Task: estimate the TASK on r2SCAN geometries result for Sb-substituted ZnTe (F-43m, Te-site dopant fraction 6.25%, dopant concentration 1.1×10²¹ cm⁻³) (periodic array of neutral dopants, at the undoped r2SCAN+rVV10 lattice, no spin-orbit coupling) (remark: not checked against measurements).
Answer: centroid of the Sb p resonance in the valence band relative to E_VBM -0.64 eV, bottom of the Sb p level in the valence band (above the valence band edge) -0.93 eV, Sb p level top in the VB, measured from the VBM -0.33 eV, occupation of the Sb p level in the valence band 100 % and share on Sb of the Sb p level in the valence band 31 %